DFT results

[r2SCAN+rVV10] BiCmBr6 (P21/m): calculated VBM–CBM gap = 2.88 eV
[r²SCAN] Ni3Al6Si (R-3m): theoretical density = 4.33 g/cm3, E_hull (compound itself excluded from the hull) = 32 meV atom⁻¹, cohesive energy (E_coh) = 4.47 eV atom⁻¹, N(EF) = 0.21 per eV per atom
[r²SCAN] RbTlF2 (Fd-3m): E_form = -2.35 eV atom⁻¹
[PBE] FeB-type TiB: shear modulus = 190 GPa, modulus of elasticity = 437 GPa [experiment: Young's modulus 371 GPa]
[r²SCAN] ordered Hf0.5Ti0.5O2 (C2/m): theoretical density = 6.34 g/cm3, cohesive energy (E_coh) = 7.27 eV atom⁻¹ [experiment: Hf0.5Ti0.5O2 (Pbcn): density 7.21 g/cm³]
[HSE06] LiLuZnAs2 (P3m1): calculated Eg^dir = 1.73 eV
[r²SCAN] LiPt2Zn (Fm-3m): E_form = -0.64 eV atom⁻¹
[PBE] Li7Pt2As3 (P3m1): E_form = -0.65 eV atom⁻¹